Simulation summary

## VFeIr2 (space group Pmmm)
LDA results
remark: doubtful: it includes the strain energy of another functional's geometry
formation energy: -0.27 eV/atom

## KAg2TlSe2 (space group P-3m1)
HSE results
formation energy: -0.57 eV/atom

## SrZnSSe (space group R3m)
GGA-PBEsol results
formation energy: -1.19 eV/atom

## Mg2P2O7 (space group P21/c)
MS1 results
remark: doubtful: it includes the strain energy of another functional's geometry
formation energy: -2.68 eV/atom